Simulation summary

K2LiScI5Br (space group No. 8) by r2SCAN (remark: doubtful) => directional harmonic mean hole mass ⟨1/mh*⟩⁻¹ 1.348 mₑ
TlInCl2F4 (space group No. 12) by PBEsol (remark: doubtful) => directional harmonic mean hole mass ⟨1/mh*⟩⁻¹ 1.319 mₑ
K2ScInO4 (space group No. 10) by r2SCAN+D3(BJ) (remark: doubtful) => directional harmonic mean hole mass ⟨1/mh*⟩⁻¹ 1.292 mₑ
Be2Sn2P3Sb (space group No. 5) by PBEsol+D3(BJ) => directional harmonic mean hole mass ⟨1/mh*⟩⁻¹ 0.164 mₑ
rock salt NaBr (space group No. 225), uniaxial strain ∥ [110]: -1% by LDA => directional harmonic mean hole mass ⟨1/mh*⟩⁻¹ 0.887 mₑ, E(ε) − E(0) 0.258 meV atom⁻¹, tension-positive uniaxial stress -0.336 GPa
BaSrO4 (space group No. 59), (2+2) SL by r2SCAN => directional harmonic mean hole mass ⟨1/mh*⟩⁻¹ 1.103 mₑ
BaBe2PAs (space group No. 107) by r2SCAN => directional harmonic mean hole mass ⟨1/mh*⟩⁻¹ 0.201 mₑ
Mg2PbSnS4 (space group No. 25) by PBEsol => directional harmonic mean hole mass ⟨1/mh*⟩⁻¹ 0.434 mₑ